Calculated properties

| formula | symmetry | functional | result |
|---|---|---|---|
| Hf2FeZn | P4/mmm, tetragonal | DFT (r2SCAN) | minimum Hf–Fe interatomic distance 2.80 Å; minimum Hf–Zn interatomic distance 2.80 Å |
| Pt3CuB | R-3m, rhombohedral | DFT (r2SCAN) | minimum Pt–B interatomic distance 2.14 Å; minimum Pt–Cu interatomic distance 2.76 Å |
| Tl2HgSnI4 | C2/m, monoclinic | r²SCAN+rVV10 | minimum Sn–I interatomic distance 3.13 Å; minimum Tl–I interatomic distance 3.38 Å; minimum Tl–Hg interatomic distance 3.46 Å |
| Li4CoPtO6 | C2, monoclinic | r²SCAN+U | minimum Co–O interatomic distance 1.89 Å; minimum Pt–O interatomic distance 2.01 Å; minimum Li–O interatomic distance 2.04 Å |
| Sr2CuF8 | C2/m | DFT (r2SCAN) | minimum Cu–F interatomic distance 1.77 Å; distance between nearest fluorine atoms 1.94 Å; minimum Sr–F interatomic distance 2.45 Å |
| Np2MnIr3 | R-3m | DFT (r2SCAN) | minimum Mn–Ir interatomic distance 2.60 Å; minimum Np–Ir interatomic distance 3.02 Å |
| TaWPd6 | Pmm2, orthorhombic | DFT (r2SCAN) | distance between nearest palladium atoms 2.70 Å; minimum Ta–Pd interatomic distance 2.72 Å; minimum W–Pd interatomic distance 2.72 Å |
| Ag2Cu2F7 | C2/m, monoclinic | r²SCAN+U | minimum Cu–F interatomic distance 1.88 Å; minimum Ag–F interatomic distance 2.13 Å |
| Ca2Ir4ZnGe3 | P-4m2, tetragonal | DFT (r2SCAN) | minimum Ir–Ge interatomic distance 2.43 Å; minimum Ir–Zn interatomic distance 2.50 Å; minimum Ca–Ir interatomic distance 3.18 Å |
| Hf3Co6P5 | Pmmn, orthorhombic | DFT (r2SCAN) | minimum Co–P interatomic distance 2.17 Å; minimum Hf–P interatomic distance 2.70 Å |
| Sn4Bi | P21/c, monoclinic | r²SCAN+rVV10 | distance between nearest tin atoms 3.08 Å; minimum Sn–Bi interatomic distance 3.20 Å |
| Co13Ni3 | Amm2, orthorhombic | DFT (r2SCAN) | distance between nearest cobalt atoms 2.45 Å; minimum Co–Ni interatomic distance 2.46 Å |
| CuIBr3 | P-1, triclinic | r²SCAN+rVV10 | minimum Cu–Br interatomic distance 2.38 Å; minimum I–Br interatomic distance 2.58 Å |
| CsEuAsS3 | P21/c, monoclinic | r²SCAN+rVV10 | minimum As–S interatomic distance 2.24 Å; minimum Eu–S interatomic distance 2.93 Å; minimum Cs–S interatomic distance 3.48 Å |
| MgNbRu2 | Fm-3m, cubic | DFT (r2SCAN) | minimum Mg–Ru interatomic distance 2.70 Å; minimum Nb–Ru interatomic distance 2.70 Å |
| ScFeC | C2/m, monoclinic | DFT (r2SCAN) | minimum Fe–C interatomic distance 1.91 Å; minimum Sc–C interatomic distance 2.41 Å |
| W(PO4)2 | P-3m1, trigonal | r²SCAN+rVV10 | minimum P–O interatomic distance 1.46 Å; minimum W–O interatomic distance 1.89 Å |
| TiRhCuGa | F-43m, cubic | DFT (r2SCAN) | minimum Rh–Ga interatomic distance 2.62 Å; minimum Ti–Cu interatomic distance 2.62 Å; minimum Ti–Rh interatomic distance 2.62 Å |
| Y3NS3 | P21/c, monoclinic | DFT (r2SCAN) | minimum Y–N interatomic distance 2.17 Å; minimum Y–S interatomic distance 2.67 Å |
| La3Ag2Zn2Si4 | Immm | DFT (r2SCAN) | distance between nearest silicon atoms 2.38 Å; minimum Ag–Si interatomic distance 2.50 Å; minimum Zn–Si interatomic distance 2.55 Å; minimum La–Ag interatomic distance 3.24 Å; minimum La–Si interatomic distance 3.26 Å |
| K2SnO2 | P212121 | DFT (r2SCAN) | minimum Sn–O interatomic distance 2.00 Å; minimum K–O interatomic distance 2.66 Å |
| Ca2Mg3Sn4 | Cmce, orthorhombic | DFT (r2SCAN) | minimum Mg–Sn interatomic distance 2.82 Å; minimum Ca–Sn interatomic distance 3.46 Å |
| Ca6Pt2N | P21/c, monoclinic | DFT (r2SCAN) | minimum Ca–N interatomic distance 2.38 Å; minimum Ca–Pt interatomic distance 2.88 Å |
| SrCa2Pd2 | C2/c, monoclinic | DFT (r2SCAN) | minimum Ca–Pd interatomic distance 2.87 Å; minimum Sr–Pd interatomic distance 3.17 Å |
| Ni15O16 | R-3m, rhombohedral | r²SCAN+U | minimum Ni–O interatomic distance 1.78 Å |
| BaPrMn2O6 | P4/mmm | r²SCAN+U | minimum Mn–O interatomic distance 1.93 Å; minimum Pr–O interatomic distance 2.64 Å; minimum Ba–O interatomic distance 2.76 Å |
| Nd3Ni2Sn7 | Cmmm, orthorhombic | DFT (r2SCAN) | minimum Ni–Sn interatomic distance 2.48 Å; minimum Nd–Sn interatomic distance 3.24 Å |
| Ca3NbO6 | P21/c, monoclinic | DFT (r2SCAN) | minimum Nb–O interatomic distance 1.98 Å; minimum Ca–O interatomic distance 2.27 Å |
| KNaCuSi4O10 | P-1 | r²SCAN+U | minimum Si–O interatomic distance 1.58 Å; minimum Cu–O interatomic distance 1.96 Å; minimum Na–O interatomic distance 2.40 Å; minimum K–O interatomic distance 2.66 Å |
| Cs2HfSeS2 | Cmcm, orthorhombic | r²SCAN+rVV10 | minimum Hf–Se interatomic distance 2.48 Å; minimum Hf–S interatomic distance 2.50 Å; minimum Cs–S interatomic distance 3.49 Å |
| Ba3Ag4As4 | Immm | r²SCAN+rVV10 | distance between nearest arsenic atoms 2.52 Å; minimum Ag–As interatomic distance 2.75 Å; minimum Ba–Ag interatomic distance 3.32 Å; minimum Ba–As interatomic distance 3.35 Å |
| KTlPaBr6 | P-31c, trigonal | r²SCAN+rVV10 | minimum Pa–Br interatomic distance 2.81 Å; minimum K–Br interatomic distance 3.25 Å; minimum Tl–Br interatomic distance 3.28 Å |